Calculated properties

Crystal & Symmetry & System & Functional & Result \\
\hline
trigonal vanadium chloride VCl3 & P-31m & neutral chlorine-site vacancy (v_Cl), 24-atom supercell, V-rich conditions & PET-OMat-S+D3(BJ) (machine-learned potential) & formation energy E_f 0.6 eV \\
tetragonal V-Pt-Au compound V2Pt9Au & P4/mmm & nickel atom occupying a platinum lattice site (Ni_Pt) (site 4 of 4), 1 out of 18 & PET-OMat-S (machine-learned potential) & ΔE_sub 0.1 eV \\
(110)-oriented tetragonal Nb-Ru compound Nb5Ru3 surface & P4/mmm & d_slab = 9.0 Å & DFT-HSE06 & electron work function 4.2 eV \\
triclinic Ag-Cu compound AgCu19 & P-1 & - & DFT-r2SCAN & cell parameter a 4.408 angstrom; b lattice parameter 5.693 angstrom; unit-cell parameter c 9.925 angstrom \\